Relaxed structures from a DFT study of CoCp(CO)2 adsorbed on Co/Si-terminated CoSi(100) precovered with 14.1 Si per nm²

They can include metastable forms and reference structures, such as a clean host or a free molecule. Learned potentials proposed many of the starting structures, and made any amorphous part.

A slab (C7Co65H5O2Si86), relaxed in rev-vdW-DF2 with the first 64 atoms held:
165
Lattice="12.4992 0 0 0 12.4992 0 0 0 27.5" pbc="T T F"
Co 0 2.219 6
Co 6.25 2.219 6
Co 3.125 5.344 6
Co 9.374 5.344 6
Co 0 8.469 6
Co 6.25 8.469 6
Co 3.125 11.594 6
Co 9.374 11.594 6
Si 0.983 0 6.055
Si 7.232 0 6.055
Si 4.107 3.125 6.055
Si 10.357 3.125 6.055
Si 0.983 6.25 6.055
Si 7.232 6.25 6.055
Si 4.107 9.374 6.055
Si 10.357 9.374 6.055
Si 4.687 0.58 6.874
Si 10.937 0.58 6.874
Co 2.468 1.562 6.929
Co 8.718 1.562 6.929
Si 1.562 3.704 6.874
Si 7.812 3.704 6.874
Co 5.593 4.687 6.929
Co 11.842 4.687 6.929
Si 4.687 6.829 6.874
Si 10.937 6.829 6.874
Co 2.468 7.812 6.929
Co 8.718 7.812 6.929
Si 1.562 9.954 6.874
Si 7.812 9.954 6.874
Co 5.593 10.937 6.929
Co 11.842 10.937 6.929
Co 4.687 2.468 8.21
Co 10.937 2.468 8.21
Co 1.562 5.593 8.21
Co 7.812 5.593 8.21
Co 4.687 8.718 8.21
Co 10.937 8.718 8.21
Co 1.562 11.842 8.21
Co 7.812 11.842 8.21
Si 0.58 1.562 8.264
Si 6.829 1.562 8.264
Si 3.704 4.687 8.264
Si 9.954 4.687 8.264
Si 0.58 7.812 8.264
Si 6.829 7.812 8.264
Si 3.704 10.937 8.264
Si 9.954 10.937 8.264
Co 5.344 0 9.138
Co 11.594 0 9.138
Si 3.125 0.983 9.084
Si 9.374 0.983 9.084
Co 2.219 3.125 9.138
Co 8.469 3.125 9.138
Si 0 4.107 9.084
Si 6.25 4.107 9.084
Co 5.344 6.25 9.138
Co 11.594 6.25 9.138
Si 3.125 7.232 9.084
Si 9.374 7.232 9.084
Co 2.219 9.374 9.138
Co 8.469 9.374 9.138
Si 0 10.357 9.084
Si 6.25 10.357 9.084
Co 0.022 2.22 10.427
Co 6.246 2.219 10.412
Co 3.118 5.332 10.431
Co 9.395 5.346 10.427
Co 0.008 8.473 10.419
Co 6.261 8.463 10.412
Co 3.11 11.591 10.427
Co 9.389 11.593 10.438
Si 4.101 3.125 10.496
Si 10.372 3.141 10.473
Si 0.969 6.239 10.494
Si 7.248 6.254 10.484
Si 4.11 9.382 10.463
Si 10.364 9.399 10.49
Si 0.964 12.496 10.512
Si 7.246 12.49 10.488
Si 4.687 0.569 11.272
Si 10.948 0.56 11.314
Co 8.717 1.565 11.316
Si 1.569 3.695 11.319
Si 7.826 3.729 11.251
Si 4.704 6.835 11.27
Si 10.946 6.822 11.304
Co 2.457 7.8 11.313
Co 8.707 7.818 11.327
Si 1.562 9.939 11.3
Si 7.819 9.979 11.276
Co 5.603 10.944 11.31
Co 2.443 1.571 11.375
Co 5.602 4.705 11.351
Co 11.847 4.694 11.393
Co 11.841 10.944 11.423
Co 4.687 2.381 12.622
Co 10.954 2.45 12.568
Co 4.701 8.711 12.567
Co 10.951 8.696 12.59
Si 6.822 1.573 12.69
Si 3.698 4.705 12.706
Co 1.532 5.536 12.674
Co 7.874 5.591 12.675
Si 0.586 7.844 12.746
Si 3.695 10.96 12.687
Co 1.531 11.774 12.696
Co 7.861 11.866 12.706
Si 0.584 1.619 12.786
Si 10.014 4.684 12.826
Si 6.822 7.798 12.77
Si 9.997 10.93 12.892
Co 8.418 3.117 13.434
Si 6.308 4.016 13.441
Si 3.156 7.131 13.391
Si 6.287 10.227 13.424
Si 3.083 0.859 13.482
Si 9.382 1 13.488
Si 9.374 7.236 13.466
Co 8.403 9.363 13.472
Si 12.475 3.944 13.639
Co 5.381 6.21 13.599
Co 2.312 9.297 13.567
Co 5.353 12.445 13.604
Co 11.567 0.035 13.724
Co 11.572 6.287 13.704
Si 0.001 10.164 13.653
Co 2.388 3.131 13.767
Si 4.516 3.698 14.923
Si 1.05 6.119 14.897
Si 4.343 10.049 14.868
Si 1.071 12.406 14.894
Si 7.214 0.073 14.986
Si 8.47 4.568 15.095
Si 4.762 1.33 15.256
Si 8.47 10.587 15.36
Si 6.857 6.29 15.453
Si 10.814 1.268 15.62
Si 8.524 2.039 15.589
Si 4.335 6.585 15.564
Si 10.809 7.571 15.587
Si 2.378 7.932 15.627
Si 8.446 8.184 15.581
Si 10.673 5.256 15.687
Si 1.833 10.222 15.68
Si 10.68 11.442 15.69
Si 2.388 1.628 15.785
Si 1.698 4.006 15.833
Si 11.969 3.345 16.027
Si 12.033 9.587 16.038
C 4.028 4.917 16.339
O 2.861 4.53 17.015
H 6.634 3.101 17.303
Co 5.544 5.745 17.545
C 5.134 7.42 17.791
C 6.425 3.895 18.017
H 8.329 5.095 18.006
O 5.017 8.501 18.199
C 7.321 4.941 18.386
H 4.329 3.425 18.69
C 5.214 4.049 18.774
C 6.649 5.766 19.328
C 5.346 5.197 19.585
H 7.048 6.669 19.783
H 4.59 5.608 20.248

A slab (C7Co65H5O2Si86), relaxed in rev-vdW-DF2 with the first 64 atoms held:
165
Lattice="12.4992 0 0 0 12.4992 0 0 0 27.5" pbc="T T F"
Co 0 2.219 6
Co 6.25 2.219 6
Co 3.125 5.344 6
Co 9.374 5.344 6
Co 0 8.469 6
Co 6.25 8.469 6
Co 3.125 11.594 6
Co 9.374 11.594 6
Si 0.983 0 6.055
Si 7.232 0 6.055
Si 4.107 3.125 6.055
Si 10.357 3.125 6.055
Si 0.983 6.25 6.055
Si 7.232 6.25 6.055
Si 4.107 9.374 6.055
Si 10.357 9.374 6.055
Si 4.687 0.58 6.874
Si 10.937 0.58 6.874
Co 2.468 1.562 6.929
Co 8.718 1.562 6.929
Si 1.562 3.704 6.874
Si 7.812 3.704 6.874
Co 5.593 4.687 6.929
Co 11.842 4.687 6.929
Si 4.687 6.829 6.874
Si 10.937 6.829 6.874
Co 2.468 7.812 6.929
Co 8.718 7.812 6.929
Si 1.562 9.954 6.874
Si 7.812 9.954 6.874
Co 5.593 10.937 6.929
Co 11.842 10.937 6.929
Co 4.687 2.468 8.21
Co 10.937 2.468 8.21
Co 1.562 5.593 8.21
Co 7.812 5.593 8.21
Co 4.687 8.718 8.21
Co 10.937 8.718 8.21
Co 1.562 11.842 8.21
Co 7.812 11.842 8.21
Si 0.58 1.562 8.264
Si 6.829 1.562 8.264
Si 3.704 4.687 8.264
Si 9.954 4.687 8.264
Si 0.58 7.812 8.264
Si 6.829 7.812 8.264
Si 3.704 10.937 8.264
Si 9.954 10.937 8.264
Co 5.344 0 9.138
Co 11.594 0 9.138
Si 3.125 0.983 9.084
Si 9.374 0.983 9.084
Co 2.219 3.125 9.138
Co 8.469 3.125 9.138
Si 0 4.107 9.084
Si 6.25 4.107 9.084
Co 5.344 6.25 9.138
Co 11.594 6.25 9.138
Si 3.125 7.232 9.084
Si 9.374 7.232 9.084
Co 2.219 9.374 9.138
Co 8.469 9.374 9.138
Si 0 10.357 9.084
Si 6.25 10.357 9.084
Co 0.018 2.217 10.42
Co 6.25 2.223 10.411
Co 3.104 5.334 10.408
Co 9.393 5.352 10.437
Co 0.022 8.474 10.423
Co 6.257 8.466 10.406
Co 3.11 11.577 10.436
Co 9.384 11.594 10.435
Si 4.101 3.115 10.467
Si 10.374 3.152 10.481
Si 0.965 6.248 10.512
Si 7.248 6.252 10.491
Si 4.101 9.383 10.481
Si 10.366 9.396 10.478
Si 0.966 12.477 10.508
Si 7.242 12.492 10.491
Si 4.684 0.58 11.271
Si 10.944 0.568 11.308
Co 2.466 1.535 11.319
Co 8.723 1.579 11.309
Si 1.557 3.692 11.295
Si 7.834 3.753 11.262
Co 5.609 4.69 11.312
Si 4.683 6.8 11.257
Si 10.956 6.815 11.311
Co 8.711 7.823 11.328
Si 1.58 9.924 11.33
Si 7.806 9.983 11.28
Co 11.846 4.699 11.419
Co 2.441 7.797 11.387
Co 5.592 10.94 11.352
Co 11.837 10.944 11.402
Co 4.68 8.616 12.54
Co 4.699 2.454 12.62
Co 10.957 2.454 12.577
Si 3.689 4.702 12.629
Co 10.96 8.695 12.562
Si 6.842 1.606 12.659
Co 1.544 5.537 12.703
Co 7.87 5.637 12.725
Si 6.814 7.835 12.722
Co 1.515 11.745 12.704
Co 7.862 11.876 12.71
Si 0.588 1.585 12.758
Si 0.599 7.842 12.81
Si 3.721 10.945 12.779
Si 10.014 4.694 12.887
Si 9.992 10.939 12.858
Si 3.061 0.824 13.436
Si 6.306 4.012 13.415
Co 5.375 0.052 13.509
Si 9.373 1.014 13.474
Co 2.317 3.056 13.489
Co 8.414 3.138 13.456
Si 3.164 7.085 13.531
Si 9.399 7.266 13.478
Co 8.406 9.379 13.463
Si 6.248 10.288 13.518
Si 0.019 3.893 13.625
Co 5.35 6.173 13.587
Si 12.454 10.176 13.633
Co 11.549 0.042 13.714
Co 11.589 6.274 13.747
Co 2.415 9.297 13.729
Si 4.339 4.03 14.921
Si 1.131 5.987 14.943
Si 4.527 9.44 14.9
Si 1.041 12.444 14.911
Si 7.118 0.101 14.974
Si 4.742 1.613 14.996
Si 7.09 6.363 15.122
Si 8.46 4.426 15.288
Si 8.439 10.648 15.31
Si 10.779 1.282 15.616
Si 8.472 2.003 15.607
Si 1.806 3.647 15.634
Si 10.848 7.52 15.619
Si 8.524 8.247 15.608
Si 10.694 5.197 15.704
Si 4.78 7.175 15.662
Si 1.708 10.245 15.694
Si 10.65 11.471 15.669
Si 2.387 7.801 15.796
Si 11.993 3.289 16.017
Si 11.991 9.61 16.035
Si 2.593 1.335 16.119
O 4.318 10.591 16.31
C 3.161 10.987 16.748
H 0.082 11.896 17.89
Co 2.947 12.317 18.03
C 4.629 0.202 18.067
O 5.756 0.442 18.165
H 0.927 1.881 18.523
C 0.899 12.136 18.567
C 1.345 0.951 18.904
H 1.592 10.114 19.26
C 1.683 11.197 19.311
C 2.411 0.824 19.837
C 2.614 11.927 20.098
H 2.983 1.642 20.267
H 3.368 11.504 20.755

A slab (C7Co65H5O2Si86), relaxed in rev-vdW-DF2 with the first 64 atoms held:
165
Lattice="12.4992 0 0 0 12.4992 0 0 0 27.5" pbc="T T F"
Co 0 2.219 6
Co 6.25 2.219 6
Co 3.125 5.344 6
Co 9.374 5.344 6
Co 0 8.469 6
Co 6.25 8.469 6
Co 3.125 11.594 6
Co 9.374 11.594 6
Si 0.983 0 6.055
Si 7.232 0 6.055
Si 4.107 3.125 6.055
Si 10.357 3.125 6.055
Si 0.983 6.25 6.055
Si 7.232 6.25 6.055
Si 4.107 9.374 6.055
Si 10.357 9.374 6.055
Si 4.687 0.58 6.874
Si 10.937 0.58 6.874
Co 2.468 1.562 6.929
Co 8.718 1.562 6.929
Si 1.562 3.704 6.874
Si 7.812 3.704 6.874
Co 5.593 4.687 6.929
Co 11.842 4.687 6.929
Si 4.687 6.829 6.874
Si 10.937 6.829 6.874
Co 2.468 7.812 6.929
Co 8.718 7.812 6.929
Si 1.562 9.954 6.874
Si 7.812 9.954 6.874
Co 5.593 10.937 6.929
Co 11.842 10.937 6.929
Co 4.687 2.468 8.21
Co 10.937 2.468 8.21
Co 1.562 5.593 8.21
Co 7.812 5.593 8.21
Co 4.687 8.718 8.21
Co 10.937 8.718 8.21
Co 1.562 11.842 8.21
Co 7.812 11.842 8.21
Si 0.58 1.562 8.264
Si 6.829 1.562 8.264
Si 3.704 4.687 8.264
Si 9.954 4.687 8.264
Si 0.58 7.812 8.264
Si 6.829 7.812 8.264
Si 3.704 10.937 8.264
Si 9.954 10.937 8.264
Co 5.344 0 9.138
Co 11.594 0 9.138
Si 3.125 0.983 9.084
Si 9.374 0.983 9.084
Co 2.219 3.125 9.138
Co 8.469 3.125 9.138
Si 0 4.107 9.084
Si 6.25 4.107 9.084
Co 5.344 6.25 9.138
Co 11.594 6.25 9.138
Si 3.125 7.232 9.084
Si 9.374 7.232 9.084
Co 2.219 9.374 9.138
Co 8.469 9.374 9.138
Si 0 10.357 9.084
Si 6.25 10.357 9.084
Co 0.011 2.218 10.422
Co 6.246 2.213 10.422
Co 3.114 5.331 10.436
Co 9.386 5.343 10.443
Co 0.022 8.461 10.421
Co 6.255 8.471 10.415
Co 3.105 11.579 10.427
Co 9.394 11.6 10.433
Si 7.248 0.007 10.482
Si 4.101 3.122 10.484
Si 10.362 3.151 10.482
Si 0.969 6.228 10.511
Si 7.25 6.242 10.491
Si 4.107 9.371 10.467
Si 10.377 9.399 10.476
Si 0.962 12.484 10.502
Si 4.686 0.569 11.272
Si 10.941 0.569 11.307
Co 2.46 1.529 11.33
Co 8.709 1.586 11.325
Si 1.567 3.674 11.302
Si 7.81 3.744 11.283
Co 5.6 4.694 11.329
Si 4.699 6.834 11.267
Si 10.95 6.813 11.309
Co 2.47 7.791 11.342
Co 8.731 7.825 11.313
Si 1.555 9.933 11.304
Si 7.84 9.996 11.256
Co 5.606 10.955 11.323
Co 11.842 4.694 11.414
Co 11.847 10.945 11.405
Co 4.673 2.397 12.619
Co 10.945 2.454 12.579
Co 4.713 8.705 12.62
Co 10.967 8.7 12.573
Si 3.686 10.927 12.631
Si 0.57 1.588 12.737
Si 6.805 1.581 12.705
Si 3.72 4.685 12.717
Co 1.539 5.49 12.712
Co 7.867 5.635 12.742
Si 0.585 7.841 12.745
Si 6.854 7.841 12.665
Co 1.537 11.776 12.708
Co 7.871 11.886 12.686
Si 10 4.687 12.879
Si 10.014 10.943 12.871
Si 3.111 7.064 13.423
Si 6.333 10.243 13.396
Si 3.128 0.819 13.467
Si 9.373 1.016 13.481
Co 8.379 3.135 13.485
Si 6.237 4.033 13.477
Co 5.37 6.29 13.541
Si 9.399 7.262 13.477
Co 8.433 9.381 13.457
Co 2.316 3 13.568
Si 12.48 3.917 13.633
Co 2.316 9.286 13.57
Si 12.486 10.164 13.641
Co 11.565 0.042 13.715
Co 11.576 6.293 13.738
Co 5.332 12.398 13.716
Si 7.282 0.074 14.929
Si 4.364 3.463 14.93
Si 1.091 6.22 14.91
Si 4.348 10.313 14.91
Si 1.058 12.402 14.902
Si 7.13 6.375 15.015
Si 4.808 7.889 15.039
Si 8.467 4.433 15.305
Si 8.527 10.62 15.333
Si 4.73 1.119 15.526
Si 1.833 4.016 15.53
Si 10.848 1.313 15.588
Si 8.527 2.014 15.643
Si 10.841 7.539 15.621
Si 8.53 8.243 15.614
Si 1.79 10.178 15.632
Si 10.697 5.222 15.724
Si 2.492 7.928 15.731
Si 10.719 11.481 15.703
Si 2.37 1.615 15.81
Si 12.073 3.355 16.028
Si 12.024 9.585 16.04
C 5.071 0.739 17.389
H 6.094 0.311 17.517
H 3.639 11.442 17.618
H 5.259 2.952 18.021
C 3.979 12.395 18.022
Co 2.751 1.606 18.223
C 4.818 1.976 18.231
C 1.171 0.87 18.483
C 2.239 3.25 18.605
O 0.158 0.348 18.659
O 1.985 4.319 18.957
C 3.791 0.285 19.388
C 4.326 1.594 19.524
H 3.283 12.21 20.16
H 4.317 2.205 20.425

A slab (C7Co65H5O2Si86), relaxed in rev-vdW-DF2 with the first 64 atoms held:
165
Lattice="12.4992 0 0 0 12.4992 0 0 0 27.5" pbc="T T F"
Co 0 2.219 6
Co 6.25 2.219 6
Co 3.125 5.344 6
Co 9.374 5.344 6
Co 0 8.469 6
Co 6.25 8.469 6
Co 3.125 11.594 6
Co 9.374 11.594 6
Si 0.983 0 6.055
Si 7.232 0 6.055
Si 4.107 3.125 6.055
Si 10.357 3.125 6.055
Si 0.983 6.25 6.055
Si 7.232 6.25 6.055
Si 4.107 9.374 6.055
Si 10.357 9.374 6.055
Si 4.687 0.58 6.874
Si 10.937 0.58 6.874
Co 2.468 1.562 6.929
Co 8.718 1.562 6.929
Si 1.562 3.704 6.874
Si 7.812 3.704 6.874
Co 5.593 4.687 6.929
Co 11.842 4.687 6.929
Si 4.687 6.829 6.874
Si 10.937 6.829 6.874
Co 2.468 7.812 6.929
Co 8.718 7.812 6.929
Si 1.562 9.954 6.874
Si 7.812 9.954 6.874
Co 5.593 10.937 6.929
Co 11.842 10.937 6.929
Co 4.687 2.468 8.21
Co 10.937 2.468 8.21
Co 1.562 5.593 8.21
Co 7.812 5.593 8.21
Co 4.687 8.718 8.21
Co 10.937 8.718 8.21
Co 1.562 11.842 8.21
Co 7.812 11.842 8.21
Si 0.58 1.562 8.264
Si 6.829 1.562 8.264
Si 3.704 4.687 8.264
Si 9.954 4.687 8.264
Si 0.58 7.812 8.264
Si 6.829 7.812 8.264
Si 3.704 10.937 8.264
Si 9.954 10.937 8.264
Co 5.344 0 9.138
Co 11.594 0 9.138
Si 3.125 0.983 9.084
Si 9.374 0.983 9.084
Co 2.219 3.125 9.138
Co 8.469 3.125 9.138
Si 0 4.107 9.084
Si 6.25 4.107 9.084
Co 5.344 6.25 9.138
Co 11.594 6.25 9.138
Si 3.125 7.232 9.084
Si 9.374 7.232 9.084
Co 2.219 9.374 9.138
Co 8.469 9.374 9.138
Si 0 10.357 9.084
Si 6.25 10.357 9.084
Co 0.011 2.212 10.43
Co 6.246 2.212 10.422
Co 3.116 5.333 10.428
Co 9.383 5.342 10.44
Co 0.019 8.466 10.425
Co 6.255 8.463 10.422
Co 3.108 11.584 10.431
Co 9.39 11.595 10.444
Si 4.103 3.118 10.468
Si 10.368 3.142 10.486
Si 0.969 6.246 10.489
Si 7.251 6.247 10.488
Si 4.108 9.367 10.465
Si 10.371 9.399 10.484
Si 0.96 12.488 10.507
Si 7.252 12.498 10.485
Si 4.687 0.57 11.268
Si 10.944 0.576 11.317
Co 2.454 1.556 11.349
Co 8.731 1.58 11.322
Si 1.55 3.692 11.297
Si 7.821 3.746 11.269
Co 5.601 4.694 11.326
Si 4.695 6.818 11.267
Si 10.944 6.823 11.302
Co 2.467 7.808 11.335
Co 8.729 7.825 11.325
Si 1.556 9.94 11.3
Si 7.832 9.994 11.268
Co 5.601 10.944 11.323
Co 11.839 4.703 11.386
Co 11.837 10.949 11.413
Co 4.687 2.388 12.629
Co 10.961 2.467 12.626
Co 4.707 8.64 12.619
Co 10.964 8.696 12.59
Si 3.689 10.919 12.64
Si 6.827 1.565 12.675
Si 3.69 4.67 12.651
Co 1.538 5.542 12.665
Co 7.856 5.64 12.742
Si 6.841 7.812 12.684
Co 1.524 11.761 12.704
Co 7.844 11.886 12.724
Si 0.574 1.598 12.761
Si 9.995 4.685 12.842
Si 0.586 7.851 12.752
Si 10 10.944 12.878
Si 3.068 0.827 13.441
Si 6.275 3.983 13.417
Si 3.078 7.076 13.426
Si 6.292 10.23 13.407
Si 9.364 1.01 13.487
Co 8.388 3.131 13.467
Si 9.392 7.259 13.493
Co 8.407 9.379 13.476
Co 2.292 3.06 13.597
Si 12.48 3.983 13.585
Co 2.332 9.298 13.59
Si 12.486 10.181 13.639
Co 11.564 0.057 13.739
Co 5.321 6.197 13.689
Co 11.586 6.268 13.731
Co 5.314 12.436 13.691
Si 1.105 6.177 14.911
Si 1.095 12.443 14.918
Si 7.206 0.104 14.995
Si 4.767 1.76 15.01
Si 4.296 4.217 15.008
Si 7.201 6.364 15.009
Si 4.737 8.006 15.004
Si 4.316 10.455 14.982
Si 8.493 4.414 15.297
Si 8.492 10.647 15.323
Si 10.837 1.333 15.56
Si 8.515 2.011 15.641
Si 1.616 3.92 15.627
Si 10.856 7.512 15.625
Si 8.545 8.249 15.64
Si 2.47 1.704 15.737
Si 10.73 5.173 15.657
Si 2.45 7.947 15.747
Si 1.784 10.216 15.653
Si 10.683 11.498 15.722
Si 12.003 9.598 15.997
Si 11.958 3.3 16.405
H 0.492 0.658 17.742
C 0.184 1.111 18.682
H 10.531 0.519 18.834
C 10.222 3.759 18.8
O 9.183 4.254 18.842
C 0.19 4.614 18.789
O 0.72 5.638 18.8
Co 11.847 3.082 18.893
C 11.386 1.035 19.266
H 2.034 2.172 19.35
C 0.997 1.901 19.537
C 11.422 1.725 20.529
C 0.212 2.274 20.688
H 10.582 1.849 21.207
H 0.553 2.886 21.519

A slab (Co64Si86), relaxed in rev-vdW-DF2 with the first 64 atoms held:
150
Lattice="12.4992 0 0 0 12.4992 0 0 0 27.5" pbc="T T F"
Co 0 2.219 6
Co 6.25 2.219 6
Co 3.125 5.344 6
Co 9.374 5.344 6
Co 0 8.469 6
Co 6.25 8.469 6
Co 3.125 11.594 6
Co 9.374 11.594 6
Si 0.983 0 6.055
Si 7.232 0 6.055
Si 4.107 3.125 6.055
Si 10.357 3.125 6.055
Si 0.983 6.25 6.055
Si 7.232 6.25 6.055
Si 4.107 9.374 6.055
Si 10.357 9.374 6.055
Si 4.687 0.58 6.874
Si 10.937 0.58 6.874
Co 2.468 1.562 6.929
Co 8.718 1.562 6.929
Si 1.562 3.704 6.874
Si 7.812 3.704 6.874
Co 5.593 4.687 6.929
Co 11.842 4.687 6.929
Si 4.687 6.829 6.874
Si 10.937 6.829 6.874
Co 2.468 7.812 6.929
Co 8.718 7.812 6.929
Si 1.562 9.954 6.874
Si 7.812 9.954 6.874
Co 5.593 10.937 6.929
Co 11.842 10.937 6.929
Co 4.687 2.468 8.21
Co 10.937 2.468 8.21
Co 1.562 5.593 8.21
Co 7.812 5.593 8.21
Co 4.687 8.718 8.21
Co 10.937 8.718 8.21
Co 1.562 11.842 8.21
Co 7.812 11.842 8.21
Si 0.58 1.562 8.264
Si 6.829 1.562 8.264
Si 3.704 4.687 8.264
Si 9.954 4.687 8.264
Si 0.58 7.812 8.264
Si 6.829 7.812 8.264
Si 3.704 10.937 8.264
Si 9.954 10.937 8.264
Co 5.344 0 9.138
Co 11.594 0 9.138
Si 3.125 0.983 9.084
Si 9.374 0.983 9.084
Co 2.219 3.125 9.138
Co 8.469 3.125 9.138
Si 0 4.107 9.084
Si 6.25 4.107 9.084
Co 5.344 6.25 9.138
Co 11.594 6.25 9.138
Si 3.125 7.232 9.084
Si 9.374 7.232 9.084
Co 2.219 9.374 9.138
Co 8.469 9.374 9.138
Si 0 10.357 9.084
Si 6.25 10.357 9.084
Co 0.018 2.214 10.422
Co 6.248 2.216 10.412
Co 3.1 5.323 10.409
Co 9.392 5.353 10.437
Co 0.014 8.473 10.421
Co 6.256 8.467 10.41
Co 3.111 11.581 10.437
Co 9.387 11.596 10.439
Si 4.102 3.109 10.471
Si 10.374 3.147 10.48
Si 0.966 6.24 10.508
Si 7.249 6.257 10.489
Si 4.102 9.378 10.472
Si 10.365 9.402 10.49
Si 0.965 12.483 10.514
Si 7.247 12.492 10.488
Si 4.69 0.569 11.271
Si 10.948 0.565 11.318
Co 8.725 1.575 11.314
Si 1.548 3.689 11.311
Si 7.839 3.745 11.254
Co 5.617 4.684 11.298
Si 4.692 6.821 11.256
Si 10.947 6.825 11.31
Co 2.468 7.772 11.343
Co 8.707 7.827 11.333
Si 1.576 9.92 11.318
Si 7.809 9.988 11.281
Co 5.595 10.943 11.321
Co 2.457 1.551 11.355
Co 11.841 4.703 11.406
Co 11.84 10.943 11.425
Co 4.695 2.417 12.622
Co 10.965 2.462 12.583
Si 3.677 4.689 12.611
Co 4.696 8.688 12.573
Co 10.962 8.697 12.586
Si 6.837 1.58 12.671
Co 1.538 5.53 12.708
Co 7.872 5.63 12.719
Si 6.813 7.823 12.743
Co 1.532 11.766 12.706
Co 7.857 11.881 12.714
Si 0.582 1.599 12.775
Si 0.594 7.827 12.756
Si 3.711 10.933 12.753
Si 10.007 4.7 12.87
Si 9.999 10.944 12.896
Si 3.103 0.826 13.448
Co 8.413 3.131 13.446
Si 6.313 3.99 13.381
Si 9.38 1.018 13.482
Co 5.367 6.141 13.471
Si 3.223 7.082 13.496
Si 9.388 7.275 13.477
Co 8.382 9.393 13.476
Si 6.234 10.26 13.46
Co 2.334 3.066 13.622
Si 12.464 3.952 13.641
Co 2.324 9.246 13.57
Si 0.015 10.154 13.64
Co 5.367 12.495 13.559
Co 11.556 0.051 13.734
Co 11.589 6.284 13.744
Si 4.388 3.856 14.848
Si 1.164 6.199 14.928
Si 4.299 9.589 14.923
Si 1.071 12.377 14.918
Si 7.158 0.093 14.997
Si 4.793 1.452 15.175
Si 8.406 4.484 15.223
Si 6.947 6.368 15.165
Si 8.463 10.632 15.343
Si 10.766 1.267 15.622
Si 8.474 2.03 15.607
Si 1.61 3.884 15.638
Si 10.798 7.531 15.613
Si 8.457 8.228 15.591
Si 10.629 5.212 15.671
Si 4.577 6.156 15.719
Si 1.802 10.162 15.655
Si 10.686 11.447 15.695
Si 2.43 1.648 15.751
Si 2.678 7.845 15.818
Si 12.017 9.567 16.011
Si 11.894 3.308 16.064
